Computed values

OH(ads) on (Al,Rh)-terminated RhAl(110) with Al(CH3)(ads) already present at 5.9 nm⁻², supercell area of 1.01 nm² by rev-vdW-DF2 (remark: the surface itself rearranges) => net Bader charge on the adsorbate -0.86 e, work function change on adsorption 0.19 eV, highest harmonic wavenumber of the adsorbate 3707 cm-1
the reaction SiH3N(CH3)2* → SiH2N(CH3)2* + H* on Si-terminated IrSi(011) (axes b < a < c) precovered with 5.1 F per nm², 1.57 nm² cell by RPBE//rev-vdW-DF2 (remark: any barrier to entering the layer is left out; only an estimate, as no saddle converged) => energy of the transition state relative to the gas-phase reactant 0.09 eV